Computed values

With GGA-PBEsol, we obtain for Ba$_2$BiLi$_2$P (P$\bar{6}$m2, No. 187) an electron effective mass of 0.35 electron masses.
Calculations on F (R$\bar{3}$m, No. 166) (at 2 GPa) with HSE06+D3 (remark: doubtful: two programs disagree under rVV10) yield an electron effective mass of 1.38 electron masses.
Calculations on C6Br6 (P21/c) (+1.5% biaxial strain in the (100) plane, other dimensions held) with HSE06+D3 yield an electron effective mass of 0.61 electron masses.
With HSE, we obtain for BaZrTi2O7 (C2) an electron effective mass of 1.84 electron masses.
With HSE12s+SOC, we obtain for RuSb4 (C2221) an electron effective mass of 0.44 electron masses.
With rev-vdW-DF2, we obtain for B$_2$NP (Amm2, No. 38) (remark: doubtful: the gap is so narrow that the bands may be inverted) an electron effective mass of 0.42 electron masses.
With r²SCAN, we obtain for Ga$_2$In$_2$N$_7$Sc$_3$ (R3m, No. 160) an electron effective mass of 0.53 electron masses.
With GLLB-SC, we obtain for AgCu$_3$Te$_4$Ti (I222, No. 23) (-2.4% biaxial strain in the (001) plane) an electron effective mass of 0.77 electron masses.
With rev-vdW-DF2, we obtain for PbSSeZn (R3m, No. 160) an electron effective mass of 0.65 electron masses.
Calculations on MgS$_2$Zn (Pmc2$_1$, No. 26) (-2.4% uniaxial strain along [010]) with PBEsol+D3(BJ) yield an electron effective mass of 0.21 electron masses.
Calculations on B$_2$InN$_4$Sc (P3m1, No. 156) with LDA yield an electron effective mass of 0.48 electron masses.
Calculations on Cd$_2$HfN$_4$Zr (P2/m, No. 10) with HSE (remark: doubtful) yield an electron effective mass of 0.76 electron masses.
Calculations on Ba$_2$HgS$_3$ (Pnma, No. 62) with r²SCAN yield an electron effective mass of 0.33 electron masses.
With AM05, we obtain for CdTe$_2$Zn (P$\bar{4}$m2, No. 115) (+3% uniaxial strain along [110]) an electron effective mass of 0.07 electron masses.
Calculations on BiBr$_6$KMg (P312, No. 149) (at 3 GPa) with rSCAN yield an electron effective mass of 0.72 electron masses.
With r²SCAN, we obtain for O$_8$Si$_3$Sn (Immm, No. 71) (-2.25% uniaxial strain along [100]) an electron effective mass of 0.38 electron masses.